Simulation summary

We ran LAK ΔSCF on r2SCAN geometries on a Si atom (bonded to 2 O at 1.66 to 1.75 Å, 1 N at 1.90 Å and 1 Ti at 2.57 Å; 3.4 Å from the defect's centre; 2.0 Å into the amorphous SiO2 from the electrode's outer plane) at F on O's site (2.0 Å into the amorphous SiO2 from the electrode's outer plane) in a stack of amorphous SiO₂ film with TiN(001) top and bottom electrodes and 1.7 × 10¹⁴ cm⁻² of extra oxygen (remark: atoms' shifts narrowly missed their lab check; one small model of the interface; the shift's zero is unsure by a few tenths of an eV; the frozen core made Si's shifts 12% too large in test molecules) and found that its Si 2p binding energy minus its average over sites 3 to 5.5 Å from the metal in amorphous SiO₂ without the defect is -2.31 eV.

When a Si atom (bonded to 3 O at 1.64 to 1.65 Å and 1 Si at 2.48 Å; 1.4 Å from the defect's centre; 5.4 Å into the amorphous SiO2 from the interface at the C face (000-1) of 4H-SiC) at an O vacancy (charge 0; 4.3 Å into the amorphous SiO2 from the interface at the C face (000-1) of 4H-SiC) in a stack of N-incorporated SiO₂ on the polar surfaces of 4H-SiC is calculated with r2SCAN ΔSCF on HSE06 geometries (remark: atoms' shifts narrowly missed their lab check; one small model of the interface; the frozen core made Si's shifts 12% too large in test molecules), the Si 2p chemical shift relative to the same atom in the absence of the defect is -0.69 eV.

When interstitial Pt in 4H-SiC [P63mc] (4H polytype, charge +2, atom: Si with 3 C at 1.80 to 1.99 Å and 1 Pt at 2.19 Å, 2.2 Å from the defect) is calculated with r2SCAN ΔSCF (remark: such values missed their lab check; the frozen core may make Si's shifts 10 to 20% too large), the Si 2p BE shift referenced to the same crystallographic site in the pristine host is 1.10 eV, the Si 2p XPS chemical shift vs. the mean of all silicon sites in the defect-free crystal is 1.08 eV, the Si 2p initial-state CLS vs. the equivalent site in defect-free bulk is 1.37 eV and the final-state relaxation contribution to the Si 2p BE shift from the perfect-lattice value at the same site is -0.27 eV.

We ran PBEsol ΔSCF on HSE06 geometries on a Si atom (bonded to 1 H at 1.49 Å, 2 Si at 2.35 to 2.36 Å and 1 Ge at 2.40 Å; bonded to the added H; 1.5 Å into the Si0.75Ge0.25 from the Si0.75Ge0.25/SiO2 interface at the channel's upper face) at a Si vacancy with added H (charge 0; spin moment 1 μB; 2.7 Å into the Si0.75Ge0.25 from the Si0.75Ge0.25/SiO2 interface at the channel's upper face) in a stack of HfO₂/SiO₂ gate stack on Si₀.₇₅Ge₀.₂₅(001) biaxially strained to Si (remark: atoms' shifts narrowly missed their lab check; one small model of the interface; the alloy is an ordered stand-in; the mean of any spin-split line; the frozen core made Si's shifts 12% too large in test molecules) and found that its Si 2p XPS chemical shift relative to the average binding energy inside defect-free Si₀.₇₅Ge₀.₂₅ is -0.18 eV.

We ran PBEsol ΔSCF on HSE06 geometries on a Si atom (bonded to 1 H at 1.48 Å and 3 Si at 2.31 to 2.33 Å; bonded to the added H; 2.1 Å into the Si from the interface) at a Si vacancy with added 3 H (charge 0; spin moment 1 μB; 3.3 Å into the Si from the interface) in a stack of SiO₂ film on the Si(001) substrate in model 3 (remark: atoms' shifts narrowly missed their lab check; one small model of the interface; the mean of any spin-split line; the frozen core made Si's shifts 12% too large in test molecules) and found that its Si 2p core-level binding-energy shift ΔEB from the average peak position inside the pristine silicon is -0.21 eV.

When a Si atom (bonded to 3 Si at 2.37 to 2.43 Å; 3.6 Å from the defect's centre; 9.3 Å into the Si from the other interface) at a Si vacancy (charge -2; 9.3 Å into the Si from the interface) in a stack of Si3N4 on Si(001) is calculated with HSE06 ΔSCF (remark: atoms' shifts narrowly missed their lab check; one small model of the interface; the frozen core made Si's shifts 12% too large in test molecules; not converged with the cell's size), the Si 2p chemical shift relative to the same atom in the absence of the defect is -1.09 eV.

We ran PBEsol ΔSCF on HSE06 geometries on a Si atom (bonded to 3 N at 1.77 to 1.86 Å; 0.0 Å from the defect's centre; 5.2 Å into the amorphous Si3N4 from the interface at the N face (000-1) of Al0.25Ga0.75N) at a Si dangling bond (backed by three N) (charge -1; 5.2 Å into the amorphous Si3N4 from the interface at the N face (000-1) of Al0.25Ga0.75N) in a stack of Si₃N₄ on polar Al₀.₂₅Ga₀.₇₅N surfaces (remark: atoms' shifts narrowly missed their lab check; one small model of the interface; the frozen core made Si's shifts 12% too large in test molecules) and found that its Si 2p core-level shift with respect to the mean binding energy in the interior of a-Si₃N₄ without the defect is -2.27 eV, its initial-state part of ΔEB(Si 2p) w.r.t. the mean EB of interior sites in amorphous Si₃N₄ with the defect absent is -1.95 eV and its total minus initial-state Si 2p BE shift, both measured from the mean line inside the amorphous Si₃N₄ with the defect absent is -0.32 eV.

We ran PBEsol ΔSCF on HSE06 geometries on a Si atom (bonded to 3 Si at 2.35 to 2.41 Å and 1 Ge at 2.58 Å; 3.6 Å from the defect's centre; 7.7 Å into the Si0.75Ge0.25 from the interface) at a Ge vacancy (charge 0; 7.7 Å into the Si0.75Ge0.25 from the interface) in a stack of SiO₂ on Si₀.₇₅Ge₀.₂₅(001) pseudomorphic to Si (remark: atoms' shifts narrowly missed their lab check; one small model of the interface; the alloy is an ordered stand-in; the frozen core made Si's shifts 12% too large in test molecules) and found that its Si 2p chemical shift relative to the same atom in the absence of the defect is 0.05 eV, its Si 2p core-level shift in the initial-state approximation, with respect to the same atom in the absence of the defect is 0.22 eV and its ΔEB^final(Si 2p), screening term only, vs. the same atom without the defect is -0.17 eV.

When a Si atom (bonded to 3 O at 1.62 to 1.63 Å and 1 Si at 2.60 Å; 1.3 Å from the defect's centre; 3.5 Å into the amorphous SiO2 from the interface) at an O vacancy (charge 0; 3.4 Å into the amorphous SiO2 from the interface) in a stack of monoclinic-phase (001) HfO₂ on top of a-SiO₂ is calculated with PBEsol ΔSCF on HSE06 geometries (remark: atoms' shifts narrowly missed their lab check; one small model of the interface; the frozen core made Si's shifts 12% too large in test molecules), the Si 2p core-level shift with respect to the mean binding energy in the interior of a-SiO₂ without the defect is -0.52 eV, the initial-state part of ΔEB(Si 2p) w.r.t. the mean EB of interior sites in amorphous SiO₂ with the defect absent is 0.16 eV and the total minus initial-state Si 2p BE shift, both measured from the mean line inside the amorphous SiO₂ with the defect absent is -0.68 eV.

We ran HSE06 ΔSCF on r2SCAN geometries on a nearest-neighbor Oᵢ–Si_Al pair in α-aluminum(III) oxide [R3̄c] (charge -3, atom: Si with 4 O at 1.72 to 1.89 Å, part of the defect) (remark: such values missed their lab check; the frozen core may make Si's shifts 10 to 20% too large) and found that its Si 2p core-level shift with respect to Si_Al in the +1 charge state is -4.45 eV.

We ran r2SCAN ΔSCF on HSE06 geometries on a Si atom (bonded to 1 H at 1.60 Å, 2 O at 1.67 to 1.75 Å and 2 Si at 2.32 to 2.38 Å; bonded to the added H; 0.5 Å into the Si from the Si/SiO2 interface at the channel's upper face) at interstitial H (charge -1; 0.9 Å into the Si from the Si/SiO2 interface at the channel's upper face) in a stack of HfO₂/SiO₂ (IL)/Si(001) (remark: atoms' shifts narrowly missed their lab check; one small model of the interface; the frozen core made Si's shifts 12% too large in test molecules) and found that its Si 2p core-level binding-energy shift ΔEB from the average peak position inside the pristine silicon is 0.68 eV.

When a Si atom (bonded to 1 O at 1.63 Å and 3 N at 1.72 to 1.80 Å; bonded to the added O; 3.1 Å into the amorphous Si3N4 from the interface) at interstitial O (charge +1; spin moment 1 μB; 2.9 Å into the amorphous Si3N4 from the interface) in a stack of SiO2 on Si3N4 is calculated with r2SCAN ΔSCF on HSE06 geometries (remark: atoms' shifts narrowly missed their lab check; one small model of the interface; the mean of any spin-split line; atoms move off their sites; the frozen core made Si's shifts 12% too large in test molecules), the Si 2p chemical shift relative to the same atom in the absence of the defect is 0.85 eV.

When a Si atom (bonded to 4 O at 1.60 to 1.64 Å; 2.8 Å from the defect's centre; 3.6 Å into the amorphous SiO2 from the interface) at an O vacancy (charge 0; 2.9 Å into the amorphous SiO2 from the interface) in a stack of model 2 of an amorphous SiO₂ film on amorphous InGaZnO₄ is calculated with PBEsol ΔSCF on HSE06 geometries (remark: atoms' shifts narrowly missed their lab check; one small model of the interface; includes a wider rearrangement of the stack; atoms move off their sites; the carrier is trapped on other atoms nearby; the frozen core made Si's shifts 12% too large in test molecules), the Si 2p core-level shift with respect to the mean binding energy in the interior of a-SiO₂ without the defect is 0.25 eV, the initial-state part of ΔEB(Si 2p) w.r.t. the mean EB of interior sites in amorphous SiO₂ with the defect absent is 0.43 eV and the total minus initial-state Si 2p BE shift, both measured from the mean line inside the amorphous SiO₂ with the defect absent is -0.18 eV.

We ran r2SCAN ΔSCF on HSE06 geometries on a Si atom (bonded to 1 H at 1.64 Å, 3 Si at 2.33 to 2.34 Å and 1 Ge at 2.56 Å; bonded to the added H; 0.4 Å into the Si0.5Ge0.5 from the interface) at interstitial H (charge -1; 0.5 Å into the Si from the interface) in a stack of pseudomorphic Si0.5Ge0.5 on Si(001) (remark: atoms' shifts narrowly missed their lab check; one small model of the interface; the frozen core made Si's shifts 12% too large in test molecules) and found that its Si 2p XPS chemical shift relative to the average binding energy inside defect-free Si₀.₅Ge₀.₅ is -0.46 eV.